Calculated properties

An O atom (bonded to 2 Ga and 1 Zn; 2.75 Å from the defect) (the higher in coupling of 2 such) at interstitial H (charge -1; as H on metal; nearest metals Ga at 1.6 Å, Zn at 1.8 Å, Ga at 2.9 Å, Ga at 3.2 Å and Zn at 3.2 Å) in amorphous gallium-zinc oxide (2:1 Ga:Zn) was studied in LAK on r2SCAN geometries (remark: such values missed their lab check; a learned potential made the glass; usually not the lowest form at this charge; includes a lasting rearrangement of the glass), where its ¹⁷O NMR quadrupolar coupling parameter C_Q equals 5.21 MHz. Ti-doped orthorhombic Pbcn Hf0.5Zr0.5O2 with 18.8% of cation sites doped (fully relaxed Hf13Zr13Ti6O64 supercell, one special quasi-random structure) was studied in PBEsol (remark: not checked against measurements), where its shortest lattice parameter of the pseudocubic cell equals 4.877 Å, its intermediate pseudocubic lattice parameter equals 5.134 Å and its longest pseudocubic lattice parameter equals 5.651 Å. one extra Li atom in a BPSG network with three B and two P to every 14 Si (total charge +1, EF halfway between the band edges, sample mean over cells with the metal at each cell's lowest-energy site) was studied in HSE06 on r2SCAN geometries (remark: not checked against measurements; the glass is a bond-switching model), where its solution energy with a gas-phase Li atom as reference equals -4.27 eV. the Al-terminated θ-CuAl2(110) / 4 atomic planes of hcp Ti(0001) / Al-terminated θ-CuAl2(110) junction (ordered bottom → top, 1:3:1 lateral supercell, strained ≤3.7%, close-packed directions in parallel) was studied in r2SCAN (remark: this method missed its lab check; an idealized interface), where its adhesion work at the Ti/top CuAl2 interface equals 3.50 J/m^2. A Ga atom (with a share of the trapped electrons; neighbours O at 1.92, 1.95 and 1.97 Å; nearest metal Ga at 2.36 Å; 2.71 Å from the defect) at an O vacancy holding one H (charge -1; as H on metal; the missing O was bonded to 3 Ga; nearest metals Ga at 1.7 Å, Ga at 1.9 Å, Ga at 2.2 Å, Ga at 2.7 Å and Ga at 3.2 Å) in amorphous Ga2O3 (a-Ga2O3) was studied in LAK on r2SCAN geometries (remark: such values missed their lab check; a learned potential made the glass; metals trap two of the electrons, and in HSE06 such forms are almost never as stable as charge +1; the sign means little, as η is near 1), where its ⁷¹Ga NMR quadrupolar coupling parameter C_Q equals -20.1 MHz and its electric field gradient asymmetry parameter equals 0.98. Within rev-vdW-DF2//r2SCAN+rVV10, the reaction GeH4(g) + Cl* → H* + GeH3Cl(g) (exchange with a surface group; the two bonds swap partners) at a surface Si atom on chlorine-passivated silicon (110) surface (A = 1.25 nm² per surface cell) (remark: not checked against measurements; includes the strain of a crowded layer) is found to have an Ea from the adsorbed state of 2.25 eV, a ΔE‡ measured from the infinitely separated reactants of 2.08 eV, a reverse barrier from the adsorbed products of 2.57 eV and an energetic span of the reaction path, desorption included (largest rise from any state to a later one) of 2.25 eV. The removal of one surface atom as Al(g) on initially clean Al(111) after adsorption of 29.0 H atoms per nm² (surface area of 0.83 nm² per cell) was studied in r2SCAN+rVV10 (remark: not checked against measurements; a rebuilt layer, which a real surface needn't reach; an upper bound), where its minimum removal energy over the sites sampled, any ligands coming from the surface equals 3.72 eV. Within ωB97M-V with measured sublimation enthalpies and rev-vdW-DF2's formation energy of the solid, the reaction IrH(PF3)4(g) + 5/2 [Al(N(CH3)2)3]2(g) → IrAl(s) + 4 AlF3(g) + 15 CH3NCH2(g) + 2 H2(g) + 4 PH3(g) (remark: this method missed its lab check) is found to have a heat of reaction at 298 K (ΔH) of 17.71 eV. Within r2SCAN+rVV10, the reaction C (second layer) + Si (top layer) → C (top layer) + Si (second layer) (direct exchange between the top two layers; the two bonded atoms swap places directly, with no adatom or vacancy to help) on chlorine-passivated silicon (001) 2×1 surface at −3.0% strain parallel to the surface (A = 2.22 nm² per surface cell) (remark: not checked against measurements) is found to have an energy of the products relative to the reactants of 1.53 eV. Within r2SCAN-D4//ωB97X-D3(BJ), the gas-phase dissociative ionization e⁻ + SiCpMe → SiCp⁺ + CH3 + 2 e⁻ (remark: not checked against measurements) is found to have a thermodynamic threshold (T = 0 K) of 7.79 eV. the dissociation of NbF5(OH2) into NbF4(OH2) and F in the gas phase was studied in ωB97M-V//ωB97X-D3(BJ) (remark: not checked against measurements), where its bond dissociation energy (BDE) at 0 K equals 5.31 eV. A substitutional La impurity at the Zr site (La_Zr) in baddeleyite (ZrO2) (charge 0, spin 1/2, about C1 symmetry, nucleus: Zr with 7 O at 2.01 to 2.34 Å, 2.12 Å from the atom with the most spin) was studied in PBEsol on HSE06 geometries (remark: a lower, rearranged state exists; the isotropic part is numerically unsure by about 3 MHz; the isotropic part lacks core polarization), where its isotropic component of the ⁹¹Zr hyperfine tensor equals 9.60 MHz.